r2SCAN+rVV10 predicts that the band of the bend of OH bonded to three Mg (the 2nd highest in wavenumber of 4 such; one mode per cell) at the reacting site after the step O-H* + Hf(NMe2)4 → O-Hf(NMe2)3* + HNMe2 on hydroxylated MgO(111), with 13.1 bridging OH per nm² (0.9 nm² cell) (remark: not checked against measurements; the product may have lower forms) has an I_IR per cell (E ⊥ surface) of 0.3 km/mol.

RPBE//rev-vdW-DF2 gives SiH2Cl2* → SiHCl2* + H* on Si-terminated Mo3Si(110) with 8.9 Si/nm² preadsorbed (1.35 nm² cell) (remark: the reactant is unbound in this method, so this means little) an activation energy (E_a) relative to the adsorbed reactant state of 0.61 eV.

rev-vdW-DF2 predicts that the reaction Ru(CH2CHCH2)2(cod)* → Ru(CH2CHCH2)(CH2CCH2)(cod)* + H* on Ru(0001) precovered with 1.9 CH2CHCH2 per nm² (1.59 nm² cell, cod: 1,5-cyclooctadiene) (remark: this method missed its lab check on clean surfaces' barriers) has an activation energy (E_a) relative to the adsorbed reactant state of 0.74 eV.

r2SCAN on HSE06 geometries predicts that the complex formed by fluorine incorporated on the oxygen sublattice and aluminum incorporated on the hafnium sublattice (F_O–Al_Hf) in HfO2 (hafnium oxide) (Pca2_1) (charge +1, spin 1/2, on the O site with 3 Hf at a mean 2.10 Å, about C1 symmetry, nucleus: O with 1 Al at 1.98 Å, 2 Hf at 2.08 to 2.25 Å and 1 O at 2.26 Å, 2.26 Å from the atom with the most spin) (remark: a lower, rearranged state exists; the electron may be partly the host's own) has an e²qQ/h for ¹⁷O of -3.82 MHz and a Voronoi atomic spin population ρ of 0.302 electrons.

r2SCAN gives SiO2/Ge(001) interface with a nearby oxygen vacancy (0.5 Å into the amorphous SiO2 from interface 1, total charge 0, reaction: Si-Ge + H2 → Si-H + H-Ge) (remark: one path at one site in one model; an end point may not be fully relaxed; may include a change elsewhere in the stack; the path dips below its start; the reactants have a lower arrangement; not checked against measurements) a reaction energy of -0.71 eV.

HSE06-D3(BJ)//r2SCAN+rVV10 predicts that the etch step (*O)3Si(OH) + HF(g) + NH3(g) → (*O)2SiF(OH) + *OH + NH3(g) (HF breaking the Si-O back bond, with NH3 as the proton's relay) on amorphous SiO2 with 1.4 free OH per nm² (at the Si that starts bonded to O at 1.62, O at 1.63, O at 1.65 and O at 1.66 Å, whose 1.66 Å bond breaks, 1.45 nm² cell) (remark: one patch of a glass that a learned potential made; one site of one small amorphous model; other bonds change too; the surface is metastable, as it has a lower form) has a calculated band gap E_g of the thin slab after reaction (surface states included, any gas-phase product removed) of 6.85 eV, an E_HOMO − E_vac of the slab (after the step, any gaseous product desorbed) of -8.42 eV and a bottom of the slab's unoccupied states relative to vacuum at the end of the step, with any evolved gas removed of -1.57 eV.

HSE06 on r2SCAN geometries gives an O atom (bonded to 1 In and 2 Zn; to 2 In and 2 Zn without the defect; 2.96 Å from the defect) at an O vacancy holding two H (charge 0; as two H on metals; the missing O was bonded to 4 In; nearest metals In at 2.1 Å, In at 2.3 Å, In at 2.4 Å, In at 2.8 Å and Zn at 3.7 Å) in amorphous indium zinc oxide with an atomic In:Zn ratio of 2:1 (remark: such values missed their lab check; a learned potential made the glass; the sign means little, as η is near 1) an electric quadrupole coupling constant C_Q of the O-17 nucleus of 2.85 MHz.

rev-vdW-DF2 gives substitutional I on the Si site 4.6 Å below the Si/Ti-terminated C54-TiSi2(131) surface (axes a < b < c) a vertical position of I above the clean surface's outermost atoms of -4.46 Å, a distance of I from the ideal lattice position of 0.12 Å, a d_min(I–Ti) of 2.61 Å, a d_min(I–Si) of 2.84 Å, a Bader effective charge of I of -0.63 e and a max. host atom displacement of 0.48 Å.

r2SCAN + T-matrix gives V on C's site in 3C-SiC (F-43m) (charge +3, V relaxed off the site, like an interstitial beside a vacancy) (remark: not checked against measurements; the defect's scattering is probably a little low; a charged defect's resonance can depend on the cell's size) a lowest phonon resonance frequency (sharp or broad resonance) in the scattering phase shifts of 4.5 THz.

ωB97M-V/SMD//B3LYP-D4 predicts that the H2O2/NH3(aq) oxidation of Si(OH)3-H (Si-H bond) (3 further explicit waters, etchant at 1 mol/L, its parts already together, multistep oxidation) (remark: this method missed its lab check; probably too high, as this functional overestimates saddles with a long O-O bond) has a ΔG(TS2) vs. separated reactants (O–H formation, Si–H and O–O scission, H transfer, 25 °C) of 85.9 kJ mol⁻¹.

RPBE//rev-vdW-DF2 predicts that Zr(C2H4)Br3* → ZrBr3* + C2H4* on aluminum-terminated D0₂₃-phase ZrAl3(110) has an activation energy (E_a) relative to the adsorbed reactant state of 0.66 eV.

r2SCAN gives the complex formed by interstitial oxygen and an interstitial hydrogen atom (O_i–H_i) in bixbyite yttrium oxide (charge -1, C1 symmetry, atom: the defect's O, with 1 H, 4 Y and 6 O as neighbours) an Einstein frequency along the stiffest axis (all other atoms fixed) of 866 cm^-1, a ν̃_E (intermediate-stiffness axis, all other atoms fixed) of 417 cm^-1 and a lowest vibrational wavenumber from the single-atom partial Hessian (all other atoms frozen) of 391 cm^-1.

optB88-vdW//rev-vdW-DF2 predicts that the reaction AlH3(N(CH3)3)* → AlH2(N(CH3)3)* + H* on Al-terminated Al3Ti(110) precovered with 10.0 Cl per nm² (1.4 nm² cell) (remark: the same calculation in rev-vdW-DF2 missed its lab check on clean surfaces' barriers; the surface itself rearranges; an adsorbed state may be short-lived; it may split as it lands; the layer has a lower arrangement that the search missed; the layer rearranges into a higher form than its reference, and a lower one may exist; may include a further rebuilding of the surface; no saddle, and the path may rise further) has a maximum energy along the proposed reaction path, relative to the adsorbed reactant of 0.75 eV.

r2SCAN+rVV10 gives Ta/W(110) (single adatom, 1.5% biaxial compression) a nearest-neighbor W distance at the saddle point of the minimum-barrier hop of 2.47 Å, a perpendicular height at the transition state for the most favourable hop, referenced to the clean surface's highest atom of 1.98 Å, a Bader charge at the transition state for the most favourable hop of 0.35 e and an absolute Hirshfeld spin moment of the adatom at the saddle point of the easiest hop of 0.00 Bohr magnetons.

r2SCAN on HSE06 geometries gives Zn on Hf's site in HfSiO4 (I41/amd) (charge -1, spin 1/2, about Cs symmetry, nucleus: O with 1 Si at 1.63 Å and 2 Hf at 2.12 to 2.30 Å, 2.64 Å from the atom with the most spin, mean of 2 alike) (remark: this charge is never the stable one; in a test radical the isotropic part was over 25% off the all-electron value) a ¹⁷O hyperfine coupling (A_xx + A_yy + A_zz)/3 of -8.00 MHz and an anisotropic part b of the ¹⁷O hyperfine interaction (A∥ = a_iso + 2b) of -9.02 MHz.

G0W0@ωB97X-D3(BJ)//ωB97X-D3(BJ) gives gaseous ClF (name: chlorine monofluoride) (remark: not checked against measurements) an IE of occupied level 4, numbered from the top with degenerate levels merged of 26.6 eV and an IE of occupied level 5, numbered from the top with degenerate levels merged of 38.7 eV.

r2SCAN gives an In atom (bonded to 5 O; 2.84 Å from the defect) at interstitial H (charge -1; as a hydroxyl; nearest metals In at 2.5 Å, In at 2.7 Å, In at 2.8 Å, In at 2.9 Å and In at 2.9 Å) in amorphous-phase In2O3 (remark: not checked against measurements; a learned potential made the glass; it may ionize in a larger cell; metals trap two of the electrons, and in HSE06 such forms are almost never as stable as charge +1; includes a lasting rearrangement of the glass; without the cell's charged background, about 0.2 eV higher per unit of positive charge; with the core hole its sign may differ) an initial-state indium 1s core-electron binding energy minus its mean value in the film without defects of 0.39 eV and a defect-induced initial-state shift in the In 1s binding energy of the same atom of 0.13 eV.

r2SCAN gives an O atom (bonded to 3 In and 1 Ga; to 3 In without the defect; 3.20 Å from the defect) at interstitial H (charge -1; as a hydroxyl; nearest metals In at 2.6 Å, In at 2.6 Å, In at 2.9 Å, In at 3.2 Å and In at 3.5 Å) in amorphous indium gallium oxide with an atomic In:Ga ratio of 3:1 (remark: such values missed their lab check; a learned potential made the glass; metals trap two of the electrons, and in HSE06 such forms are almost never as stable as charge +1) an electric quadrupole coupling constant C_Q of the O-17 nucleus of 2.44 MHz and an asymmetry parameter η of the electric field gradient tensor of 0.77.

rev-vdW-DF2//r2SCAN+rVV10 gives Zr(NEtMe)4 adsorbed on bare GaN(10-10) (coverage 0.55 per nm², intact) (remark: not checked against measurements; partly dissociated, with a bond stretched by over 18%) an electronic adsorption energy ΔE_ads, exothermic negative of -4.04 eV.

r2SCAN with semicore states gives an O atom (bonded to 1 Ga and 3 Zn at 1.90 to 1.98 Å) in amorphous gallium zinc oxide with an atomic Ga:Zn ratio of 1:1 (defect-free, quenched sample 6) (remark: such values missed their lab check; a learned potential made the glass) an electric quadrupole coupling constant C_Q of the O-17 nucleus of 2.73 MHz.

r2SCAN-D4/SMD//B3LYP-D4 predicts that aqueous hydrolysis of the silicon–nitrogen bond by H2O in silicon nitride modeled as the Si(NH2)2(OH)-NHSiH3 cluster (1 further explicit water, in pure water, associative path) (remark: this method missed its lab check; in ωB97M-V/SMD it lies below a neighboring minimum, so is no barrier from that side) has a TS2 free energy referenced to the free reactants (H-transfer step, T = 25 °C) of 26.5 kJ mol⁻¹ and a ΔG(TS3, H transfer) vs. separated reactants at 25 °C of 26.4 kJ mol⁻¹.

LAK on r2SCAN geometries gives an O atom (bonded to 3 In and 1 Ga; 2.53 Å from the defect) at an O vacancy holding one H (charge +1; as H on metal; the missing O was bonded to 1 In and 2 Ga; nearest metals Ga at 1.7 Å, In at 2.2 Å, Ga at 2.4 Å, In at 3.2 Å and Ga at 3.6 Å) in amorphous indium gallium oxide with an atomic In:Ga ratio of 1:2 (remark: such values missed their lab check; a learned potential made the glass) an electric quadrupole coupling constant C_Q of the O-17 nucleus of 3.82 MHz.

r2SCAN with a full core hole predicts that an O atom (neighbours Ga at 1.83 Å (which has 4 O), Ga at 1.87 Å (4 O), In at 2.00 Å (5 O)) in amorphous In-Ga-Zn oxide (In:Ga:Zn = 2:3:1) (defect-free, quenched sample 4, 1 eV broadening, energy scale calibrated to ZnO's measured peak) (remark: such values missed their lab check; a learned potential made the glass) has an O K-edge absorption onset at a cross section of 0.25 Mb of 532.67 eV, a centre of gravity of the oxygen K-edge X-ray absorption spectrum over 528–548 eV of 538.92 eV, an oxygen K-edge absorption peak energy (1st of 4 peaks) of 535.2 eV, a hν at the 2nd of 4 O K-edge absorption maxima of 536.5 eV, a position of the 3rd of 4 oxygen K-edge X-ray absorption peaks of 540.4 eV and an energy position of peak 4 of 4 in the O K-edge X-ray absorption near-edge structure of 543.3 eV.

r2SCAN+rVV10 predicts that an adsorbed Ge monomer on ML 1T-PtSe2 (remark: this method missed its lab check on barriers; the program warned about an electronic state) has a ΔE_hop, easy direction of 0.699 eV.